Simulation summary

| Compound | Space group | Theory | Energy separation of the spin-split valence bands [meV] | Spin-splitting coefficient αVB [eV Å] | Conduction-band spin splitting Δc [meV] | k-linear conduction-band spin-splitting coefficient [eV Å] |
|---|---|---|---|---|---|---|
| C18H18O4 | No. 2 | r²SCAN + spin-orbit coupling | 0.00 | 0.00 | 0.00 | 0.00 |
| ZnInSnCl5 | No. 15 | r²SCAN + spin-orbit coupling | 0.00 | 0.00 | 0.00 | 0.00 |